Simulation summary

With PBEsol on r2SCAN geometries, we obtain for vacancy-mediated migration of Cd in Mo [Im3̄m, no. 229] (substitutional on the Mo site, paired with V_Mo) (remark: the same calculation in r2SCAN missed its lab check on differences between solutes) a diffusion activation energy at the equilibrium vacancy concentration of 3.87 eV and a Q at fixed vacancy concentration of 0.89 eV. Calculations on near-interface V_O in a ZrO₂/SiO₂/Si(001) heterostructure (2.3 Å into amorphous SiO₂ from interface 3 (second SiO₂/ZrO₂ interface), site bonded to 2 Si) with HISS (remark: one site in one model; a metastable level in HSE06; includes a wider rearrangement of the stack; not converged with the cell's size; the same calculation in HSE06 missed its lab check) yield an Et − Ev (+2/+1), Si of 1.18 eV. Calculations on an extra Mg atom in borosilicate glass with four B to 15 Si (mean over cells' lowest sites) with r2SCAN+rVV10 on r2SCAN geometries (remark: not checked against measurements; the glass is a bond-switching model) yield an E(2+/0) - E_VBM of 3.48 eV. With RPBE//r2SCAN+rVV10, we obtain for diamond(100)-(2×1), with one H on each dimer atom, after replacing 4.0 H per nm² by F (1.01 nm² supercell) (remark: r2SCAN+rVV10 missed its lab check on level shifts) a modification-induced vacuum level shift, measured against the potential deep inside the slab of 1.16 eV. With LAK on r2SCAN geometries, we obtain for a Ga atom (bonded to 4 O; 2.33 Å from the defect) at interstitial H (charge -1; as H on metal; nearest metals In at 1.8 Å, Ga at 2.3 Å, Ga at 2.5 Å, In at 3.0 Å and In at 3.1 Å) in a-InGaO (In:Ga = 1:2) (remark: such values missed their lab check; a learned potential made the glass; usually not the lowest form at this charge) a ⁷¹Ga quadrupolar coupling constant C_Q of 14.5 MHz. Calculations on a free-standing (110) film of 6 cation layers cut from rutile (P42/mnm) TiO2 (2×1 cell, bare, doped with 1 La for Ti and 1 interstitial H per 38 Å² cell, dopants in the outermost cation layer) with PBEsol on r2SCAN+rVV10 geometries (remark: the same calculation in r2SCAN+rVV10 missed its lab check) yield a ΔE_seg referenced to the film's central layers (negative if exothermic) of -1.518 eV per La. With PBEsol on r2SCAN geometries, we obtain for the vanadium interstitial in MoP [P6̄m2, no. 187] (remark: not checked against measurements) an E_sol(V) vs. bulk V of 5.13 eV. Calculations on the complex formed by an Y atom occupying an Al lattice site and a Hf atom occupying an Al lattice site (Y_Al–Hf_Al) in corundum (Al₂O₃) (charge 0, spin 1/2, about C3 symmetry, nucleus: O with 3 Al at 1.84 to 1.98 Å and 1 Hf at 2.04 Å, 2.04 Å from the atom with the most spin, mean of 3 alike) with PBEsol on HSE06 geometries yield an isotropic ¹⁷O hyperfine constant A_iso of 1.48 MHz, a ¹⁷O dipolar hyperfine coupling T (A∥ = a_iso + 2T) of -2.44 MHz and a Voronoi spin population of the atom of 0.030 electrons. With HSE06 on r2SCAN+rVV10 geometries, we obtain for AlN in the wurtzite structure with 12.5% Mg and 12.5% Zr cation substitution and sequential dopant filling of adjacent basal planes (Al₃₆Mg₆Zr₆N₄₈ supercell, cell shape and volume relaxed to zero stress) (remark: this method missed its lab check) a calculated VBM–CBM gap (counting any defect levels) of 3.19 eV. Calculations on a C atom (bonded to 2 H, C and Zn; one of 2 alike) of intact adsorbed ZnEt2 on clean Cu(111) (θ = 0.67 nm⁻²) with r2SCAN ΔSCF on r2SCAN+rVV10 geometries (remark: its lab check passed, but had no case like this; at best metastable, as a reacted form is lower) yield an EB(C 1s) (EF = 0, calibrated to one experimental line) of 282.95 eV. Calculations on an O atom (bonded to 1 H at 0.96 Å, 1 Ga at 2.17 Å, 1 Zn at 2.19 Å and 1 In at 2.28 Å; bonded to the added H; 1.0 Å into the amorphous InGaZnO4 from the interface) at an O vacancy with added H and F (charge +2; 0.1 Å into the amorphous Al2O3 from the interface) in a stack of a-Al₂O₃ on a-InGaZnO₄ with PBEsol ΔSCF on HSE06 geometries (remark: atoms' shifts narrowly missed their lab check; one small model of the interface; includes a wider rearrangement of the stack) yield an O 1s core-level shift with respect to the mean binding energy in the interior of a-InGaZnO₄ without the defect of 1.82 eV, an initial-state contribution to the O 1s core-level shift relative to the mean line position inside defect-free amorphous InGaZnO₄ of 1.09 eV and a final-state shift ΔEFS(O 1s) vs. the mean line inside a-InGaZnO₄ without the defect of 0.73 eV. With r2SCAN on HSE06 geometries, we obtain for Si on B's site next to interstitial H in h-BN [P63/mmc] (at the measured lattice, charge +1, spin 1/2, about Cs symmetry, nucleus: H with 1 N at 1.03 Å, part of the defect, 2.24 Å from the atom with the most spin) (remark: this charge is never the stable one) a ¹H Fermi contact coupling of 28.9 MHz, a T(¹H) (A∥ = A_iso + 2T) of 3.05 MHz and a Voronoi spin population of the atom of 0.021 electrons.